First-principles data

With HISS, we obtain for Ba4CaTe5(11-20) (No. 166) (film 9.6 angstroms in thickness) an electron affinity of 2.2 eV.

With TASK, we obtain for IrInO4(001) (No. 14) (film 5.2 angstroms in thickness) an electron affinity of 5.5 eV.

With HSE12, we obtain for Ba4SbBr5(110) (No. 12) (film 9.5 angstroms in thickness) an electron affinity of 1.9 eV.

With DFT (PBEsol), we obtain for a (001) film of RbNaCdO2 (about 7 Å thick (on the ordered crystal's own axes), with Tl for the outermost Rb) an electron affinity of 2.5 eV.

Calculations on LiInSi2O6 pyroxene(001) (film 5.1 angstroms in thickness) with DFT (r2SCAN) yield an electron affinity of 4.4 eV.

Calculations on BaBiS2F(100) (No. 129) (film 4.2 angstroms in thickness) with hybrid DFT (HSE06) yield an electron affinity of 4.1 eV.

With DFT (r2SCAN), we obtain for a sheet of Sb2Te3 an electron affinity of 4.3 eV.

Calculations on Bi2SSe2(010) (No. 62) (film 6.1 angstroms in thickness) with DFT (r2SCAN) yield an electron affinity of 3.6 eV.

With HISS, we obtain for an atomically thin sheet of CrPS3Te (No. 12) (thickness of 2 layers) an electron affinity of 4.8 eV.

With DFT (PBEsol), we obtain for the (110) surface of La3AuS6 (P-1) (3.6 Å film) an electron affinity of 4.2 eV.

With PBEsol+D3, we obtain for an atomically thin sheet of AsSeCl (No. 12) (1-layer) an electron affinity of 4.5 eV.

With DFT (LDA), we obtain for Li2BrI(110) (No. 122) (film 10.7 angstroms in thickness) an electron affinity of 2.5 eV.

With r2SCAN+rVV10, we obtain for Ag2SnSSe2(010) (No. 36) (film 7.2 angstroms in thickness) an electron affinity of 4.6 eV.

Calculations on CsICl6(11-20) (No. 166) (film 10.0 angstroms in thickness) with HSEsol yield an electron affinity of 4.7 eV.

Calculations on the (10-10) surface of CaAgBi (P63mc) (4.2 Å film) with r2SCAN+D4 yield an electron affinity of 3.5 eV.

With r2SCAN+D3(BJ)-ATM, we obtain for trigonal lithium hexafluorozirconate(11-20) (film 10.0 angstroms in thickness) an electron affinity of 2.2 eV.